Relaxed structures from a DFT study of interstitial B at the Si core of the basal 90° Shockley partial in SiC (P63mc)

They can include metastable forms and reference structures, such as a clean host or a free molecule. Learned potentials proposed many of the starting structures, and made any amorphous part.

The defect in the dipole's cell (BC448Si448, charge +1), relaxed in r2SCAN:
897
Lattice="19.5527 -20.1928 -1.5565 17.7566 20.1928 1.5522 0 0 12.3107" pbc="T T T"
Si 8.971 -2.386 -0.184
C 8.885 -5.507 -0.063
C 26.279 -2.83 -0.092
Si 24.467 -2.155 -0.053
Si 30.494 -2.045 -0.058
C 17.609 -17.953 -0.013
Si 19.397 -17.335 -0.008
C 19.471 -15.443 -0.01
Si 15.967 -14.771 -0.01
Si 21.256 -14.822 -0.012
C 15.981 -12.889 -0.011
C 21.288 -12.921 -0.015
Si 14.212 -12.267 -0.011
Si 19.516 -12.287 -0.013
Si 24.854 -12.311 -0.021
C 14.202 -10.397 -0.013
C 19.514 -10.397 -0.013
C 24.86 -10.397 -0.016
Si 12.425 -9.789 -0.014
Si 17.735 -9.765 -0.012
Si 23.069 -9.771 -0.014
Si 28.431 -9.752 -0.016
C 12.403 -7.917 -0.019
C 17.704 -7.874 -0.012
C 23.046 -7.867 -0.012
C 28.436 -7.811 -0.01
Si 8.879 -7.356 -0.035
Si 14.16 -7.282 -0.013
Si 19.469 -7.248 -0.012
Si 24.819 -7.236 -0.014
Si 30.232 -7.182 -0.013
C 14.116 -5.405 -0.01
C 19.407 -5.358 -0.011
C 24.757 -5.342 -0.014
C 30.257 -5.249 -0.012
Si 10.638 -4.887 -0.019
Si 5.411 -4.815 -0.022
Si 15.857 -4.748 -0.008
Si 21.164 -4.718 -0.015
Si 26.524 -4.715 -0.034
Si 32.098 -4.67 -0.014
C 10.649 -3.056 -0.009
C 5.497 -2.929 -0.019
C 15.758 -2.857 -0.001
C 21.043 -2.821 -0.021
C 32.233 -2.767 -0.032
Si 13.975 -2.252 0.002
Si 3.8 -2.239 0.01
Si 19.23 -2.201 -0.01
C 13.777 -0.364 0.026
C 19.039 -0.315 -0.005
C 36.039 -0.296 -0.007
C 4.067 -0.345 0.071
Si 5.942 0.244 0.122
Si 11.986 0.232 0.07
Si 27.259 0.497 0.397
Si 9.405 0.206 1.201
C 8.072 -3.03 1.363
Si 25.09 0.451 1.433
C 8.971 2.099 1.413
C 20.253 -17.976 1.535
Si 16.768 -17.304 1.529
C 22.131 -15.464 1.529
C 16.828 -15.418 1.529
Si 23.929 -14.85 1.521
Si 18.603 -14.8 1.529
C 13.331 -12.872 1.529
C 18.63 -12.907 1.527
C 23.957 -12.938 1.52
Si 16.863 -12.273 1.528
Si 22.179 -12.301 1.525
C 11.547 -10.411 1.527
C 16.857 -10.394 1.527
C 22.181 -10.403 1.526
C 27.538 -10.4 1.52
Si 9.769 -9.81 1.524
Si 15.079 -9.773 1.527
Si 20.397 -9.769 1.527
Si 25.757 -9.757 1.523
C 9.759 -7.946 1.511
C 15.051 -7.892 1.525
C 20.368 -7.871 1.528
C 25.75 -7.828 1.526
Si 11.522 -7.325 1.526
Si 16.809 -7.257 1.528
Si 22.138 -7.245 1.527
Si 27.538 -7.173 1.529
C 6.256 -5.46 1.516
C 11.5 -5.465 1.529
C 16.753 -5.373 1.531
C 22.074 -5.35 1.529
C 27.517 -5.196 1.535
Si 8.027 -4.879 1.457
Si 13.23 -4.786 1.529
Si 18.501 -4.73 1.53
Si 23.836 -4.714 1.528
Si 29.388 -4.574 1.529
C 2.901 -2.872 1.541
C 13.158 -2.895 1.541
C 18.387 -2.836 1.533
C 23.698 -2.809 1.529
C 29.664 -2.635 1.542
Si 6.376 -2.359 1.526
Si 26.858 -2.395 1.535
Si 11.389 -2.309 1.525
Si 16.588 -2.216 1.54
Si 21.87 -2.187 1.53
Si 33.17 -2.152 1.528
C 21.671 -0.302 1.528
C 33.407 -0.26 1.504
Si 19.872 0.326 1.538
Si 35.204 0.349 1.526
Si 30.126 0.537 1.535
C 14.379 2.182 1.549
C 19.721 2.217 1.541
Si 5.194 2.799 1.544
Si 10.753 2.762 1.514
Si 16.149 2.825 1.545
Si 21.466 2.859 1.54
Si 31.927 2.951 1.545
C 5.258 4.7 1.534
C 10.69 4.666 1.53
C 16.067 4.716 1.542
C 21.398 4.741 1.545
C 31.955 4.818 1.544
Si 7.063 5.311 1.507
Si 12.47 5.322 1.538
Si 17.837 5.356 1.542
C 7.08 7.235 1.525
C 12.444 7.235 1.54
C 17.798 7.251 1.543
C 23.121 7.27 1.548
C 28.428 7.321 1.544
Si 10.656 7.863 1.536
Si 16.013 7.874 1.542
Si 21.343 7.881 1.544
Si 26.652 7.911 1.549
C 10.656 9.786 1.541
C 16.007 9.769 1.543
C 21.33 9.759 1.542
C 26.642 9.77 1.539
Si 14.23 10.41 1.543
Si 19.559 10.393 1.543
Si 24.866 10.377 1.54
C 24.863 12.245 1.535
C 14.252 12.319 1.546
C 19.573 12.284 1.544
Si 16.045 12.934 1.546
Si 21.349 12.895 1.542
C 16.103 14.829 1.548
C 21.393 14.777 1.543
Si 17.903 15.451 1.549
Si 16.285 18.001 1.549
B 28.528 -1.598 1.599
C 11.152 -0.418 1.591
C 1.363 -0.314 1.551
C 16.379 -0.329 1.557
Si 3.168 0.304 1.568
Si 14.56 0.288 1.582
C 3.368 2.196 1.551
C 24.945 2.325 1.554
C 30.169 2.382 1.559
Si 26.687 2.974 1.608
C 26.675 4.829 1.575
Si 23.15 5.391 1.551
Si 28.434 5.46 1.55
C 18.025 17.348 1.554
C 28.437 -0.084 1.73
C 6.751 -0.523 1.757
C 8.28 -0.527 2.471
Si 8.807 -2.358 2.905
Si 8.878 -7.343 3.046
C 8.874 -5.483 3.02
Si 10.611 -4.832 3.049
C 24.358 -0.272 3.022
C 30.912 -0.191 3.045
Si 7.948 2.722 2.971
C 7.96 4.647 3.025
C 17.603 -17.955 3.071
Si 19.391 -17.335 3.073
C 19.467 -15.444 3.069
Si 15.966 -14.771 3.068
Si 21.253 -14.822 3.067
C 15.982 -12.89 3.067
C 21.285 -12.921 3.065
Si 14.212 -12.27 3.07
Si 19.514 -12.288 3.067
Si 24.856 -12.312 3.056
C 14.204 -10.401 3.068
C 19.514 -10.398 3.068
C 24.862 -10.398 3.061
Si 12.428 -9.794 3.065
Si 17.734 -9.767 3.068
Si 23.072 -9.769 3.064
Si 28.431 -9.75 3.059
C 12.41 -7.927 3.06
C 17.703 -7.876 3.068
C 23.049 -7.864 3.066
C 28.436 -7.807 3.066
Si 14.162 -7.283 3.063
Si 19.468 -7.248 3.069
Si 24.824 -7.23 3.067
Si 30.233 -7.18 3.066
C 14.119 -5.406 3.064
C 19.406 -5.359 3.071
C 24.766 -5.331 3.07
C 30.259 -5.247 3.07
Si 5.412 -4.821 3.065
Si 15.856 -4.746 3.07
Si 21.162 -4.72 3.071
Si 26.534 -4.694 3.11
Si 32.106 -4.677 3.075
C 5.502 -2.943 3.073
C 10.571 -2.937 3.055
C 15.754 -2.852 3.077
C 21.037 -2.825 3.075
C 32.26 -2.784 3.098
Si 3.795 -2.248 3.081
Si 13.966 -2.246 3.085
Si 19.227 -2.202 3.075
Si 24.498 -2.154 3.099
Si 30.542 -2.048 3.105
C 13.691 -0.363 3.14
C 3.984 -0.35 3.11
C 19.029 -0.317 3.073
C 36.03 -0.294 3.08
Si 5.775 0.241 3.146
Si 0.53 0.326 3.096
Si 17.232 0.313 3.085
Si 22.518 0.352 3.054
Si 32.644 0.395 3.07
C 6.078 2.133 3.067
C 11.662 2.125 3.085
C 17.065 2.206 3.082
C 22.355 2.236 3.08
C 32.755 2.284 3.082
C 27.569 2.376 3.15
Si 2.505 2.833 3.093
Si 13.451 2.787 3.089
Si 18.82 2.843 3.079
Si 24.082 2.903 3.097
Si 29.318 3.027 3.098
C 13.377 4.687 3.08
C 18.741 4.729 3.081
C 24.039 4.777 3.096
C 29.316 4.868 3.087
Si 9.762 5.285 3.064
Si 15.157 5.34 3.082
Si 20.501 5.369 3.082
Si 25.789 5.433 3.107
Si 31.089 5.454 3.084
C 9.76 7.217 3.074
C 15.122 7.244 3.081
C 20.464 7.257 3.083
C 25.772 7.299 3.091
Si 7.98 7.867 3.068
Si 13.333 7.868 3.081
Si 18.684 7.877 3.081
Si 23.996 7.895 3.085
Si 29.312 7.921 3.083
C 13.331 9.778 3.082
C 18.673 9.764 3.082
C 23.983 9.761 3.08
Si 11.553 10.432 3.079
Si 16.9 10.401 3.082
Si 22.212 10.385 3.081
C 16.921 12.3 3.084
C 22.217 12.265 3.08
C 11.567 12.362 3.083
Si 18.703 12.917 3.084
Si 23.989 12.864 3.074
Si 13.371 12.963 3.083
C 18.759 14.808 3.087
C 13.419 14.868 3.084
Si 20.546 15.426 3.084
Si 15.237 15.475 3.087
C 15.363 17.374 3.089
Si 18.929 17.981 3.095
C 26.309 -2.79 3.192
Si 11.815 0.223 3.187
Si 27.962 0.586 3.464
Si 8.343 0.215 4.292
C 8.059 -3.009 4.496
Si 30.029 0.567 4.497
C 8.801 2.085 4.502
C 20.251 -17.975 4.61
C 22.131 -15.463 4.604
C 16.817 -15.429 4.608
Si 18.596 -14.806 4.608
Si 23.928 -14.848 4.596
C 13.325 -12.885 4.608
C 18.626 -12.911 4.606
C 23.957 -12.936 4.596
Si 16.86 -12.278 4.608
Si 22.179 -12.298 4.603
C 11.547 -10.411 4.604
C 16.855 -10.396 4.607
C 22.184 -10.399 4.605
C 27.538 -10.4 4.595
Si 9.77 -9.812 4.599
Si 15.079 -9.772 4.606
Si 20.4 -9.766 4.606
Si 25.756 -9.756 4.602
C 9.76 -7.949 4.584
C 15.05 -7.89 4.605
C 20.373 -7.867 4.607
C 25.75 -7.831 4.604
Si 11.52 -7.324 4.589
Si 16.808 -7.257 4.607
Si 22.145 -7.237 4.607
Si 27.535 -7.182 4.612
C 6.257 -5.467 4.597
C 11.498 -5.459 4.582
C 16.752 -5.372 4.609
C 22.085 -5.342 4.61
C 27.521 -5.241 4.623
Si 8.019 -4.87 4.556
Si 13.236 -4.797 4.603
Si 18.501 -4.729 4.61
Si 23.85 -4.692 4.617
Si 29.337 -4.585 4.597
C 2.904 -2.867 4.622
C 13.171 -2.917 4.612
C 18.385 -2.836 4.614
C 23.702 -2.792 4.64
C 29.343 -2.608 4.574
Si 11.407 -2.363 4.625
Si 6.381 -2.3 4.608
Si 16.589 -2.216 4.617
Si 21.877 -2.182 4.622
Si 33.179 -2.16 4.626
C 1.379 -0.315 4.644
C 16.393 -0.329 4.624
C 21.665 -0.301 4.587
C 33.41 -0.268 4.625
Si 14.585 0.29 4.64
Si 19.869 0.327 4.605
Si 35.201 0.348 4.627
Si 25.115 0.375 4.595
C 3.383 2.19 4.635
C 14.394 2.184 4.623
C 19.717 2.218 4.617
C 24.973 2.269 4.628
C 30.173 2.413 4.629
Si 10.684 2.69 4.598
Si 5.214 2.784 4.628
Si 16.157 2.828 4.621
Si 21.461 2.86 4.617
Si 31.924 2.956 4.623
C 10.657 4.627 4.609
C 5.265 4.69 4.615
C 16.071 4.717 4.619
C 21.396 4.743 4.621
C 26.672 4.824 4.649
C 31.957 4.823 4.621
Si 7.07 5.298 4.587
Si 12.453 5.303 4.615
Si 17.84 5.357 4.62
Si 23.145 5.402 4.625
Si 28.434 5.452 4.634
C 7.083 7.228 4.602
C 12.436 7.225 4.617
C 17.8 7.252 4.62
C 23.118 7.277 4.623
C 28.428 7.316 4.625
Si 10.654 7.864 4.613
Si 16.014 7.874 4.619
Si 21.342 7.883 4.622
Si 26.652 7.909 4.627
C 10.656 9.787 4.616
C 16.007 9.77 4.62
C 21.328 9.76 4.62
C 26.641 9.768 4.616
Si 14.231 10.412 4.619
Si 19.559 10.394 4.621
Si 24.867 10.379 4.617
C 24.864 12.249 4.612
C 14.252 12.321 4.621
C 19.572 12.284 4.622
Si 16.045 12.935 4.623
Si 21.348 12.894 4.62
C 16.103 14.83 4.626
C 21.392 14.776 4.622
Si 17.903 15.453 4.627
C 18.024 17.351 4.634
Si 16.282 18.002 4.634
Si 27.351 -2.063 4.653
C 6.599 -0.403 4.687
Si 3.196 0.299 4.668
Si 26.686 2.966 4.674
C 11.02 -0.532 4.836
C 26.903 -0.236 4.754
C 9.48 -0.553 5.514
Si 8.972 -2.386 5.971
C 17.599 -17.96 6.144
Si 19.39 -17.339 6.148
C 19.467 -15.447 6.146
Si 15.949 -14.79 6.145
Si 21.254 -14.823 6.144
C 15.973 -12.902 6.145
C 21.286 -12.922 6.142
Si 14.208 -12.272 6.145
Si 19.514 -12.288 6.144
Si 24.855 -12.31 6.134
C 14.201 -10.4 6.143
C 19.515 -10.397 6.144
C 24.862 -10.397 6.139
Si 12.425 -9.79 6.142
Si 17.735 -9.766 6.145
Si 23.077 -9.76 6.142
Si 28.432 -9.756 6.137
C 12.403 -7.917 6.137
C 17.706 -7.874 6.145
C 23.063 -7.848 6.144
C 28.437 -7.824 6.142
Si 8.878 -7.357 6.12
Si 14.159 -7.282 6.143
Si 19.471 -7.246 6.146
Si 24.844 -7.204 6.145
Si 30.231 -7.194 6.134
C 8.885 -5.507 6.092
C 14.115 -5.406 6.146
C 19.409 -5.356 6.148
C 24.809 -5.288 6.148
C 30.254 -5.273 6.127
Si 10.637 -4.887 6.136
Si 5.412 -4.816 6.134
Si 15.855 -4.748 6.148
Si 21.167 -4.715 6.149
Si 32.085 -4.679 6.142
C 10.648 -3.056 6.146
C 5.498 -2.929 6.136
C 32.173 -2.771 6.136
Si 30.381 -2.095 6.125
C 24.229 -0.27 6.099
C 30.672 -0.207 6.092
Si 22.479 0.344 6.128
Si 32.531 0.383 6.134
C 11.688 2.126 6.141
Si 7.959 2.726 6.09
C 7.964 4.65 6.124
Si 9.763 5.289 6.143
Si 7.98 7.868 6.144
Si 26.6 -4.617 6.183
C 15.755 -2.857 6.155
C 21.036 -2.82 6.156
C 26.55 -2.682 6.233
Si 13.973 -2.252 6.157
Si 3.801 -2.239 6.166
Si 19.227 -2.2 6.156
Si 24.606 -2.124 6.166
C 13.776 -0.363 6.182
C 4.068 -0.346 6.227
C 19.038 -0.314 6.156
C 36.041 -0.299 6.157
Si 11.985 0.232 6.225
Si 0.525 0.326 6.171
Si 17.226 0.313 6.168
C 6.109 2.142 6.183
C 17.064 2.206 6.163
C 22.35 2.238 6.15
C 27.531 2.342 6.225
C 32.721 2.266 6.16
Si 2.502 2.836 6.168
Si 13.463 2.799 6.152
Si 18.821 2.841 6.159
Si 24.073 2.922 6.153
Si 34.505 2.876 6.162
Si 29.285 2.955 6.18
C 13.382 4.694 6.155
C 18.742 4.728 6.16
C 24.035 4.789 6.159
C 29.302 4.823 6.171
Si 15.16 5.343 6.156
Si 20.502 5.368 6.161
Si 25.789 5.433 6.182
Si 31.073 5.432 6.162
C 9.761 7.22 6.15
C 15.123 7.246 6.157
C 20.465 7.256 6.161
C 25.772 7.299 6.168
Si 13.334 7.867 6.155
Si 18.684 7.877 6.16
Si 23.996 7.894 6.163
Si 29.312 7.921 6.161
C 13.332 9.776 6.156
C 18.673 9.764 6.16
C 23.983 9.76 6.157
Si 11.554 10.427 6.155
Si 16.9 10.401 6.16
Si 22.212 10.384 6.159
C 16.92 12.3 6.162
C 22.217 12.264 6.158
C 11.57 12.352 6.156
Si 18.703 12.918 6.162
Si 23.99 12.861 6.153
Si 13.371 12.958 6.162
C 18.759 14.808 6.165
C 13.422 14.858 6.167
Si 20.546 15.428 6.164
Si 15.238 15.472 6.168
C 15.37 17.369 6.178
Si 18.931 17.981 6.177
Si 5.942 0.244 6.278
Si 27.181 0.528 6.516
Si 9.405 0.206 7.356
C 8.073 -3.03 7.519
Si 8.028 -4.879 7.613
Si 25.084 0.519 7.554
C 8.971 2.099 7.568
C 20.252 -17.977 7.688
C 22.131 -15.465 7.684
C 16.818 -15.427 7.683
Si 18.596 -14.805 7.682
Si 23.929 -14.85 7.676
C 13.328 -12.88 7.684
C 18.626 -12.911 7.682
C 23.957 -12.938 7.675
Si 16.859 -12.278 7.682
Si 22.181 -12.297 7.679
C 11.546 -10.412 7.682
C 16.855 -10.397 7.681
C 22.186 -10.396 7.68
C 27.538 -10.403 7.675
Si 9.769 -9.811 7.679
Si 15.079 -9.775 7.682
Si 20.402 -9.764 7.682
Si 25.756 -9.755 7.678
C 9.759 -7.947 7.667
C 15.051 -7.893 7.681
C 20.377 -7.864 7.683
C 25.753 -7.83 7.681
Si 11.521 -7.326 7.681
Si 16.808 -7.257 7.683
Si 22.151 -7.231 7.683
Si 27.541 -7.187 7.685
C 6.257 -5.461 7.671
C 11.5 -5.465 7.684
C 16.751 -5.373 7.686
C 22.096 -5.335 7.684
C 27.546 -5.263 7.694
Si 13.229 -4.786 7.684
Si 18.498 -4.729 7.686
Si 23.867 -4.682 7.685
Si 29.38 -4.648 7.685
C 2.903 -2.873 7.697
C 13.157 -2.895 7.696
C 18.377 -2.836 7.688
C 23.749 -2.789 7.686
C 29.453 -2.751 7.687
Si 6.377 -2.359 7.681
Si 11.388 -2.309 7.681
Si 16.583 -2.216 7.696
Si 21.905 -2.181 7.686
Si 33.13 -2.164 7.684
C 11.152 -0.418 7.747
C 1.367 -0.316 7.707
C 16.378 -0.329 7.714
C 21.685 -0.298 7.686
C 33.385 -0.274 7.661
Si 3.17 0.303 7.723
Si 14.559 0.288 7.738
Si 19.881 0.327 7.696
Si 35.189 0.342 7.683
Si 29.944 0.404 7.685
C 3.369 2.195 7.706
C 14.379 2.182 7.705
C 19.725 2.218 7.697
C 30.098 2.294 7.717
C 24.923 2.369 7.707
Si 5.195 2.799 7.699
Si 10.753 2.762 7.67
Si 16.15 2.825 7.701
Si 21.47 2.86 7.695
Si 31.875 2.902 7.702
C 5.258 4.7 7.69
C 10.69 4.667 7.685
C 16.067 4.716 7.697
C 21.4 4.742 7.701
C 26.674 4.833 7.731
C 31.93 4.785 7.7
Si 7.063 5.312 7.662
Si 12.471 5.322 7.694
Si 17.838 5.356 7.698
Si 23.151 5.394 7.707
Si 28.432 5.458 7.706
C 7.081 7.236 7.68
C 12.445 7.235 7.695
C 17.799 7.251 7.698
C 23.122 7.272 7.703
C 28.428 7.32 7.699
Si 10.657 7.862 7.691
Si 16.014 7.873 7.698
Si 21.344 7.881 7.7
Si 26.652 7.91 7.705
C 10.658 9.784 7.694
C 16.007 9.769 7.698
C 21.33 9.759 7.698
C 26.642 9.77 7.694
Si 14.23 10.409 7.698
Si 19.56 10.393 7.698
Si 24.866 10.376 7.696
C 24.863 12.244 7.69
C 14.251 12.317 7.7
C 19.573 12.284 7.699
Si 16.044 12.932 7.702
Si 21.349 12.895 7.697
C 16.102 14.827 7.706
C 21.393 14.777 7.698
Si 17.902 15.45 7.706
C 18.024 17.346 7.714
Si 16.283 17.999 7.714
Si 27.656 -2.089 7.754
Si 26.675 2.978 7.761
C 6.751 -0.523 7.913
C 28.166 -0.239 7.895
C 8.28 -0.527 8.626
Si 8.807 -2.358 9.061
Si 7.948 2.723 9.126
C 17.602 -17.956 9.219
Si 19.391 -17.336 9.223
C 19.467 -15.444 9.221
Si 15.964 -14.773 9.223
Si 21.253 -14.821 9.22
C 15.981 -12.891 9.223
C 21.286 -12.921 9.217
Si 14.211 -12.272 9.223
Si 19.514 -12.287 9.219
Si 24.857 -12.312 9.211
C 14.203 -10.402 9.222
C 19.515 -10.397 9.22
C 24.863 -10.399 9.216
Si 12.428 -9.794 9.22
Si 17.735 -9.766 9.22
Si 23.078 -9.761 9.219
Si 28.432 -9.757 9.216
C 12.409 -7.927 9.215
C 17.705 -7.875 9.221
C 23.063 -7.849 9.221
C 28.438 -7.827 9.223
Si 8.878 -7.343 9.201
Si 14.161 -7.283 9.218
Si 19.47 -7.247 9.221
Si 24.844 -7.207 9.22
Si 30.231 -7.195 9.229
C 8.874 -5.483 9.175
C 14.118 -5.407 9.219
C 19.407 -5.358 9.222
C 24.811 -5.293 9.219
C 30.255 -5.274 9.241
Si 5.412 -4.821 9.22
Si 10.611 -4.832 9.204
Si 15.855 -4.746 9.225
Si 21.164 -4.716 9.218
Si 32.091 -4.687 9.23
Si 26.603 -4.626 9.216
C 5.503 -2.943 9.228
C 10.571 -2.937 9.211
C 15.751 -2.853 9.233
C 21.031 -2.824 9.21
C 32.19 -2.79 9.238
C 26.557 -2.692 9.219
Si 3.797 -2.249 9.236
Si 13.964 -2.246 9.24
Si 19.225 -2.202 9.222
Si 24.649 -2.13 9.19
Si 30.417 -2.099 9.227
C 19.032 -0.317 9.227
C 36.03 -0.298 9.228
C 24.414 -0.249 9.16
C 30.839 -0.239 9.175
Si 0.53 0.324 9.248
Si 17.233 0.313 9.24
Si 22.547 0.354 9.205
Si 32.59 0.371 9.208
C 6.079 2.133 9.222
C 11.661 2.125 9.241
C 17.067 2.206 9.237
C 22.359 2.238 9.238
C 32.729 2.263 9.233
Si 2.505 2.832 9.247
Si 13.45 2.787 9.244
Si 18.822 2.843 9.234
Si 34.506 2.878 9.233
C 7.96 4.647 9.18
C 13.377 4.687 9.235
C 18.742 4.729 9.236
C 29.307 4.852 9.24
Si 9.763 5.285 9.219
Si 15.157 5.34 9.237
Si 20.503 5.369 9.238
Si 31.079 5.442 9.238
C 9.761 7.217 9.229
C 15.122 7.244 9.236
C 20.465 7.257 9.238
C 25.773 7.299 9.248
Si 7.98 7.867 9.223
Si 13.334 7.867 9.236
Si 18.685 7.877 9.237
Si 23.996 7.894 9.243
Si 29.311 7.919 9.238
C 13.331 9.776 9.237
C 18.673 9.763 9.237
C 23.983 9.76 9.236
Si 11.553 10.428 9.235
Si 16.9 10.4 9.237
Si 22.212 10.384 9.236
C 16.92 12.299 9.239
C 22.217 12.264 9.235
C 11.565 12.357 9.237
Si 18.703 12.916 9.239
Si 23.989 12.864 9.229
Si 13.367 12.959 9.238
C 18.76 14.806 9.242
C 13.412 14.862 9.24
Si 20.546 15.425 9.24
Si 15.23 15.472 9.242
C 15.341 17.372 9.245
C 13.69 -0.363 9.295
C 3.985 -0.35 9.266
Si 5.776 0.241 9.301
Si 11.814 0.223 9.342
C 27.542 2.362 9.313
Si 24.079 2.916 9.258
Si 29.291 3.004 9.251
C 24.038 4.786 9.258
Si 25.789 5.433 9.265
Si 18.932 17.98 9.251
Si 27.897 0.552 9.617
Si 8.343 0.215 10.448
Si 30.008 0.561 10.635
C 9.76 -7.949 10.74
Si 11.52 -7.323 10.745
C 11.498 -5.459 10.737
Si 8.019 -4.87 10.712
Si 23.849 -4.694 10.744
C 8.059 -3.009 10.651
C 23.705 -2.791 10.704
Si 21.88 -2.183 10.734
C 21.679 -0.3 10.734
C 8.801 2.085 10.657
Si 7.07 5.298 10.742
C 20.251 -17.974 10.762
Si 16.762 -17.309 10.759
C 22.131 -15.462 10.758
C 16.825 -15.421 10.761
Si 18.601 -14.802 10.761
Si 23.929 -14.848 10.751
C 13.326 -12.882 10.763
C 18.629 -12.909 10.76
C 23.957 -12.937 10.751
Si 16.863 -12.273 10.76
Si 22.18 -12.299 10.755
C 11.547 -10.411 10.759
C 16.856 -10.393 10.76
C 22.184 -10.4 10.756
C 27.538 -10.401 10.754
Si 9.77 -9.812 10.754
Si 15.079 -9.772 10.759
Si 20.399 -9.767 10.759
Si 25.755 -9.759 10.754
C 15.05 -7.89 10.758
C 20.372 -7.867 10.759
C 25.749 -7.835 10.76
Si 16.809 -7.257 10.76
Si 22.144 -7.238 10.758
Si 27.536 -7.189 10.757
C 6.257 -5.467 10.752
C 16.751 -5.372 10.762
C 22.085 -5.342 10.757
C 27.521 -5.253 10.763
Si 13.236 -4.797 10.758
Si 18.5 -4.729 10.762
Si 29.336 -4.59 10.771
C 2.904 -2.867 10.776
C 13.171 -2.917 10.768
C 18.385 -2.836 10.764
C 29.338 -2.613 10.795
Si 11.407 -2.363 10.781
Si 6.381 -2.3 10.764
Si 16.589 -2.216 10.77
Si 33.174 -2.161 10.751
Si 27.345 -2.084 10.821
C 6.599 -0.403 10.843
C 1.379 -0.315 10.796
C 16.393 -0.33 10.778
C 33.405 -0.27 10.753
Si 3.196 0.299 10.822
Si 14.585 0.29 10.795
Si 19.876 0.327 10.756
Si 35.198 0.347 10.767
Si 25.126 0.373 10.762
C 3.383 2.19 10.789
C 14.395 2.184 10.778
C 19.719 2.218 10.772
C 24.972 2.266 10.792
C 30.163 2.405 10.777
Si 10.684 2.69 10.753
Si 5.214 2.784 10.782
Si 16.157 2.828 10.775
Si 21.463 2.859 10.774
Si 26.684 2.958 10.839
Si 31.917 2.951 10.774
C 10.657 4.626 10.764
C 5.265 4.69 10.77
C 16.072 4.717 10.774
C 21.397 4.742 10.778
C 26.672 4.819 10.81
C 31.953 4.819 10.776
Si 12.454 5.302 10.771
Si 17.84 5.357 10.775
Si 23.146 5.401 10.786
Si 28.432 5.449 10.788
C 7.084 7.228 10.758
C 12.437 7.224 10.772
C 17.8 7.252 10.776
C 23.118 7.276 10.782
C 28.428 7.314 10.779
Si 10.655 7.862 10.769
Si 16.014 7.874 10.775
Si 21.342 7.883 10.778
Si 26.652 7.909 10.783
C 10.658 9.784 10.773
C 16.007 9.769 10.776
C 21.329 9.76 10.776
C 26.642 9.768 10.772
Si 14.23 10.411 10.775
Si 19.559 10.393 10.776
Si 24.867 10.378 10.773
C 24.864 12.249 10.767
C 14.25 12.32 10.777
C 19.573 12.283 10.777
Si 16.044 12.933 10.777
Si 21.348 12.894 10.775
C 16.101 14.828 10.779
C 21.392 14.775 10.777
Si 17.902 15.452 10.78
C 18.023 17.35 10.785
Si 16.279 17.999 10.781
C 11.02 -0.532 10.991
C 26.908 -0.257 10.983
C 9.481 -0.553 11.669
C 30.736 -0.163 12.23
Si 7.959 2.726 12.245
C 24.228 -0.283 12.259
Si 0.525 0.327 12.322
Si 17.226 0.312 12.32
Si 22.475 0.345 12.285
Si 32.571 0.4 12.27
C 6.109 2.142 12.338
C 11.688 2.126 12.296
C 17.063 2.205 12.317
C 22.351 2.236 12.311
C 32.741 2.282 12.309
Si 2.503 2.836 12.322
Si 13.463 2.799 12.308
Si 18.82 2.841 12.314
Si 24.079 2.907 12.316
Si 29.299 2.963 12.333
C 7.964 4.65 12.28
C 13.382 4.694 12.31
C 18.741 4.727 12.315
C 24.037 4.778 12.321
C 29.303 4.828 12.325
Si 9.763 5.289 12.299
Si 15.16 5.343 12.311
Si 20.501 5.368 12.316
Si 25.789 5.43 12.34
Si 31.078 5.438 12.316
C 9.761 7.219 12.306
C 15.123 7.245 12.313
C 20.464 7.256 12.316
C 25.772 7.297 12.324
Si 7.98 7.867 12.301
Si 13.334 7.867 12.31
Si 18.684 7.877 12.315
Si 23.996 7.894 12.32
Si 29.312 7.922 12.316
C 13.332 9.776 12.313
C 18.673 9.764 12.315
C 23.983 9.761 12.313
Si 11.554 10.427 12.314
Si 16.9 10.401 12.315
Si 22.212 10.384 12.314
C 16.92 12.3 12.316
C 22.217 12.264 12.313
C 11.57 12.351 12.32
Si 18.703 12.917 12.316
Si 23.99 12.861 12.308
Si 13.371 12.958 12.318
C 18.759 14.808 12.319
C 13.422 14.858 12.321
Si 20.546 15.428 12.318
Si 15.238 15.472 12.319
C 15.366 17.369 12.318
Si 18.931 17.981 12.329
C 27.54 2.327 12.394
